Calculated properties

Crystal	Case	Theory	Remark	Result
N_O in amorphous Ga-Zn oxide (Ga:Zn = 1:5)	O site, d(O–Ga) = 1.82, 1.84 Å and d(O–Zn) = 1.98 Å in the pristine structure, E_F = E_CBM, chemical potentials from ½N2 and ½O2	DD-PBE0	a learned potential made the glass; not checked against measurements, and a related check on crystals missed; a single hole may be bound too weakly; one site in one model	formation energy at charge 0 4.75 eV
H adatom on Mo(321) precovered with 13.5 H atoms per nm²	in-plane cell area 1.11 nm²	rev-vdW-DF2	this method missed its lab check on clean surfaces	ΔE_f (vs. H2(g)) -0.43 eV; shift in adsorption energy vs. the clean surface (positive if weaker) 0.34 eV
CHCCHCHC adsorbed on the W (110) facet	-	optB88-vdW//rev-vdW-DF2	the same calculation in rev-vdW-DF2 missed its lab check	formation energy (reference species: CH4(g), H2(g)) 3.00 eV
Si-terminated NiSi2(111) with an adsorbed B atom	-	optB88-vdW//rev-vdW-DF2	the same calculation in rev-vdW-DF2 missed its lab check	formation energy (reference species: BH3(g), H2(g)) 0.56 eV